DFT results

[rev-vdW-DF2] Si(110) covered with hydrogen except at the reacting site, band of the Si-Si stretch of SiH3 bonded to Si (mixed with the motion of the slab's own bonds; one mode per cell) at the reacting site after the step SiH4(g) → SiH3* + H* (at two bonded surface atoms (bare Si and bare Si)), lateral cell size 1.3 nm² (remark: not checked against measurements; the product may have lower forms; less sure, as it couples to atoms that were held): IR intensity per cell with the field normal to the surface = 0.1 km/mol
[r²SCAN+rVV10] α-cristobalite SiO₂(101) slab bearing 4.9 single silanols (≡Si-OH) per square nanometer of surface, band of the O-H stretch of OH bonded to Hf (the 2nd highest in wavenumber of 3 such; one mode per cell) at the reacting site before the step Hf-O-H* + SiCl4 → Hf-O-SiCl3* + HCl (earlier: HfCl4 binds at O-H and loses Cl as HCl, then H2O replaces the grafted group's Cl with OH, releasing HCl (three times)), lateral cell size 1.6 nm² (remark: not checked against measurements): IR intensity per cell with the field normal to the surface = 0.3 km/mol